At the r2SCAN level, Zr<sub>3</sub>TaC<sub>3</sub>Bi<sub>2</sub> in P3m1, trigonal shows a density of 9.27 g/cm³, an energy above competing phases of 28 meV/atom, a cohesive energy of 6.57 eV/atom and a states at Fermi level of 0.30 per eV per atom. According to r2SCAN, Ta<sub>48</sub>PdSi<sub>15</sub> in P1, triclinic has a density of 14.19 g/cm³, an energy above competing phases of 17 meV/atom, a cohesive energy of 7.57 eV/atom and a states at Fermi level of 0.57 per eV per atom. According to r2SCAN, a (001) slab of Fe<sub>5</sub>Co<sub>2</sub>Al in Pmma, orthorhombic has a work function of 3.89 eV. According to r2SCAN+rVV10, Cs4CaI6 in R-3c has a net moment of 0.00 μB/atom.